crystal, symmetry, system, functional, remark, result
monoclinic hafnium oxide, -, "hydrogen interstitial defect (H_i), net spin 1 μB at charge 0 and 0 μB at charge -1", DD-r2SCAN, one charge is never the lowest (negative U); the host also self-traps holes; such values missed their lab check, emission width at 0 K (hole capture at charge -1) 0.57 eV
hydrolysis of the Si–N bond in the SiCN cluster model Si(NH2)3-NHCH3 by H2O in aqueous solution, -, "3 further explicit waters, in pure water, associative path", DLPNO-CCSD(T)/CBS//B3LYP-D4 plus ωB97M-V/SMD solvation, this method missed its lab check; the change with temperature is unreliable; ωB97M-V's Si-N barriers are far below those from measured etch rates, "log10 of the Eyring rate per bond in s⁻¹ (80 °C, in pure water) 1.1; log10 of the Eyring rate per bond in s⁻¹ (160 °C, in pure water) 1.8"
amorphous SiO2 with 4.1 OH/nm², -, "reaction O-H* + RuCp2 → O-Ru(C5H5)* + CpH (RuCp2 = bis(cyclopentadienyl)ruthenium) at a full inhibitor layer of trimethoxy(propyl)silane (bound by Si(nPr)(OMe)3 + H* → SiC5H13O2* + CH4O; 2.8 per nm²), 1.45 nm² cell", ωB97M-V//r2SCAN+rVV10, "not checked against measurements; from a constrained structure, not a true saddle; one patch of a glass that a learned potential made; the slab has a lower form", "transition-state energy (relative to the separated reactants) 5.01 eV; activation barrier (from the adsorbed state) 5.58 eV; shift of the transition-state energy by the inhibitor (inhibited less uninhibited surface, each at its best site) 4.20 eV"
m-zirconia, -, "missing zirconium atom (v_Zr), net spin 0 μB at charge 0 and 1 μB at charge -1", hybrid DFT (HSE06), -, transition level above valence band (0/-1) 1.99 eV; transition level below conduction band (0/-1) 3.30 eV
amorphous InGaZnO4 (cooled at 270 K/ps), -, "O atom (bonded to 3 In and 1 Zn; 3.91 Å from the defect) at an O vacancy holding two H (charge 0; as two H on metals; the missing O was bonded to 2 Ga and 1 Zn; nearest metals Zn at 1.8 Å, Ga at 2.0 Å, Ga at 2.2 Å, In at 3.6 Å and Zn at 3.7 Å)", HSE06 on r2SCAN geometries, such values missed their lab check; a learned potential made the glass; includes a lasting rearrangement of the glass, quadrupole coupling C_Q of ¹⁷O -2.29 MHz
β-silicon nitride, -, substitutional lanthanum on the silicon site (La_Si), DFT (r2SCAN), -, Bader charge of the La atom (defect charge 0) 1.94 e; Bader charge of the La atom (defect charge -1) 1.93 e
"bare Mo(110) following fluorine adsorption, 14.3 × 10¹⁴ cm⁻² F added", -, "reaction F(g) → F(surface), 0.84 nm² cell", RPBE//r2SCAN+rVV10, r2SCAN+rVV10 missed its lab check, mean reaction energy (from zero up to this coverage) -4.51 eV
AlH2I adsorbed on the (110) facet of Al3Ta with Al as the terminating layer, -, -, r2SCAN+rVV10//rev-vdW-DF2, the same calculation in rev-vdW-DF2 missed its lab check, "adsorption energy (negative if bound) -2.53 eV; formation energy (against Al(s), HI(g) and H2(g)) -2.52 eV"
otherwise H-covered Si(110), -, "reaction SnH3* → SnH* + H2(g) (elimination from an adsorbed fragment; the group's H leaves with one of its own H atoms) at two bonded surface atoms (Si-SnH3 and Si-H), 1.25 nm² cell", ωB97M-V//r2SCAN+rVV10, not checked against measurements; a higher saddle may lie on the way; the surface rearranged as it relaxed, activation barrier 1.59 eV; reverse barrier (from the adsorbed products) 1.04 eV
ordered In0.75Al0.25As, "P-43m, No. 215", "substitutional molybdenum on the indium site (Mo_In), an ordered alloy", r2SCAN+rVV10, -, "distance from the Mo atom to its nearest neighbour, As (charge +1) 2.49 Å; displacement of the Mo atom from the lattice site (charge +1) 0.01 Å"
the aqueous cleavage of the Si-O bond of Si(OH)2F-OSi(OH)3 (a cluster model of SiO2) by H3PO4, -, "3 further explicit waters, etchant at 1 mol/L, associative path", r2SCAN-D4/SMD//B3LYP-D4, this method missed its lab check, "Gibbs energy barrier at 25 °C (largest rise from the reactants or any minimum reached first) 46.5 kJ/mol; log10 of the Eyring rate per bond in s⁻¹ (25 °C, 1 mol/L of etchant) 4.7"
gaseous SiMe2Cl⁺, -, "singlet, cation of: chlorodimethylsilicon", ωB97X-D3(BJ), -, zero-point energy 2.046 eV
(001) surface of CuCl2, -, "reaction Cu(THF)2* + 2 Cl* → Cu vacancy + CuCl2(THF)2(g) at a top Cu atom (originally bonded to 4 Cl), 1.67 nm² cell", r2SCAN+rVV10, not checked against measurements; a lower magnetic state may exist; a state may be metastable, desorption energy of the etch product 2.38 eV
Si–Cl cleavage reaction of SiCl(OH)2-Cl with HF2⁻ in water, -, "3 further explicit waters, etchant at 1 mol/L, associative path", ωB97M-V/SMD//B3LYP-D4, this method missed its lab check, gas-phase electronic part of the Gibbs energy barrier at 25 °C -101.2 kJ/mol; continuum solvation part of the Gibbs energy barrier at 25 °C 66.7 kJ/mol; zero-point part of the Gibbs energy barrier at 25 °C 11.3 kJ/mol; thermal enthalpy part of the Gibbs energy barrier at 25 °C -1.7 kJ/mol; entropic (-TΔS) part of the Gibbs energy barrier at 25 °C 56.3 kJ/mol
"Mo2N(001) slab (β phase, Mo/N termination) with Mo(NH2)(HF)F3 adsorbed", -, -, optB88-vdW//rev-vdW-DF2, the same calculation in rev-vdW-DF2 missed its lab check, "formation energy (against Mo(s), HF(g), NH3(g) and H2(g)) -5.80 eV"
Nb2O5 (amorphous), -, "reaction Nb-O + H2O → Nb-OH + H-O of one molecule with one Nb-O bond, at one 1.86 Å bond picked for a low transition state and for a low product, with the attacked Nb bonded to 5 O, and the leaving O to 2 Nb at an angle of 110° to the bond", r2SCAN on r2SCAN+rVV10 geometries, not checked against measurements; a learned potential made the glass; other bonds change too; the search is unsure in glasses with a metal; counted from a lower form of the glass, energy of the molecule beside the bond before it reacts (relative to the free gas and the empty glass) -0.86 eV
Os, P63/mmc, "free-standing 0.95 nm diameter [10-10] nanowire, 24 atoms per repeat, 300 K, current along the wire", PBEsol on rescaled r2SCAN geometries, not checked against measurements; functionals differ widely on its moments, ballistic conductance 6.82 G₀; ballistic conductance per cross-sectional area 0.749 ×10¹⁵ S/m²; ratio to the bulk's ballistic conductance per area 0.659; ratio to the bulk's conductivity (at the same constant relaxation time) 0.191; share of the ballistic conductance in the majority spin channel 49 %
"SiH3(NiPr2)/Ru(0001), clean surface", -, "coverage 0.99 per nm², intact", r2SCAN+rVV10, "at best metastable, as a reacted form is lower in r2SCAN+rVV10", deformation energy of the surface 0.02 eV; deformation energy of the adsorbate 0.24 eV; interaction energy of the deformed adsorbate and surface -1.32 eV; nonlocal dispersion term of the adsorption energy -0.73 eV
amorphous Al2O3 with 7.2 OH/nm², -, "reaction O-H* + InMe3 → O-InMe2* + CH4 (InMe3 = trimethylindium), 1.11 nm² cell, gas at 10 Pa", transition-state theory on optB88-vdW//r2SCAN+rVV10, not checked against measurements; one patch of a glass that a learned potential made; the slab has a lower form; with estimated vibrations, Arrhenius activation energy of desorption of the gaseous product (250 °C) 0.25 eV; log10 of the rate constant of desorption of the gaseous product in s⁻¹ (250 °C) 12.3
Ga vacancy decorated with 3 H near the a-Al2O3/a-InGaZnO4 heterointerface, -, 0.4 Å into the amorphous InGaZnO4 from interface 1, hybrid DFT (HSE06), one site in one model; shallow levels aren't counted; includes a wider rearrangement of the stack, stable charge with the Fermi level at the VBM of amorphous InGaZnO4 4 e; stable charge with the Fermi level at the CBM of amorphous InGaZnO4 0.00 e
the reaction O2* → 2 O* on Si-terminated NbSi2(10-12), -, -, harmonic transition-state theory on optB88-vdW//rev-vdW-DF2, "the same calculation in rev-vdW-DF2 missed its lab check on barriers; it probably has a faster way to split; no saddle, as the path falls straight to the products", log10 of the forward rate constant in s⁻¹ (200 °C) 13.0; log10 of the forward rate constant in s⁻¹ (300 °C) 13.1; log10 of the forward rate constant in s⁻¹ (400 °C) 13.1; log10 of the reaction probability per collision from the gas (300 °C) 0.0
GaF3(01-12) at its fivefold site, -, "reaction Ga(Me2amd)* + F* + H(Me2amd)(g) → Ga(Me2amd)2* + HF(g) (Me2amd = N,N'-dimethylacetamidinate) at a top Ga atom (originally bonded to 5 F), 2.01 nm² cell", r2SCAN+rVV10, not checked against measurements; a state may be metastable, reaction energy of the ligand's uptake 0.80 eV
Ti(CH3CH(CH2)CH3)F3* → TiF3* + CH3CH(CH2)CH3* on the Al-terminated γ-TiAl(110) surface, -, -, optB88-vdW//rev-vdW-DF2, the same calculation in rev-vdW-DF2 missed its lab check, activation barrier from the adsorbed reactant 0.99 eV
dissociative ionization of gaseous CrO(OH) to CrO⁺ + OH + 2e⁻ by electron impact, -, -, B2GP-PLYP-D3(BJ)//ωB97X-D3(BJ), not checked against measurements; spin-contaminated, thermochemical threshold energy at 0 K 13.23 eV
"ZrO2:Al (Pca2₁, 6.25% cation-site substitution, 1.56% of O sites vacant for charge balance)", -, "(001) film at +1% biaxial strain, one quasi-random Zr30Al2O63 cell", DFT-PBEsol, not checked against measurements, lattice constant a 5.293 Å; lattice constant b 5.084 Å; lattice constant c 5.029 Å
gaseous HfEtCl, -, name: chloro(ethyl)hafnium, binary-encounter-Bethe (BEB) theory on Hartree-Fock orbitals with an ωB97M-V threshold, not checked against measurements; Hartree-Fock's electronic state may differ from DFT's; the spin-orbit correction may lower a closed shell slightly too much, peak total electron-impact ionization cross section 14.0 Å²; electron energy at the peak of the ionization cross section 64 eV
"amorphous multicomponent oxide with In, Ga and Zn cations in a mole ratio of 5:1:6", -, "O atom (bonded to 3 In and 1 Zn; to 3 In without the defect; 3.36 Å from the defect) at an O vacancy holding one H (charge -1; as H on metal; the missing O was bonded to 4 In; nearest metals In at 1.7 Å, In at 2.2 Å, In at 2.3 Å, In at 2.6 Å and In at 3.7 Å)", DFT (r2SCAN), "not checked against measurements; a learned potential made the glass; it may ionize in a larger cell; metals trap two of the electrons, and in HSE06 such forms are almost never as stable as charge +1; without the cell's charged background, about 0.2 eV higher per unit of positive charge; with the core hole its sign may differ", initial-state O 1s binding-energy shift (relative to its element's mean in the defect-free film) -0.39 eV; initial-state O 1s binding-energy shift (relative to the same atom without the defect) -0.02 eV